Q: What does r2SCAN give for Ca4RuGa (space group C2/c, no. 15)?
A: The Ca-3d N(EF) per eV per Ca atom is 0.20, the Ru-4d N(EF) per eV per Ru atom is 0.56, the Ga-4s N(EF) per eV per Ga atom is 0.014 and the Ga-4p N(EF) per eV per Ga atom is 0.48.

Q: What does r2SCAN give for Mo2CrRh9 (space group P4/mmm, no. 123)?
A: The saturation magnetization is 0.19 T and the spin polarisation at the Fermi level is 29 %.